First-principles data

According to PBEsol, BiSbSe3 (Cc) has a mean distance from the Se site to its first shell of neighbours of 2.823 Å.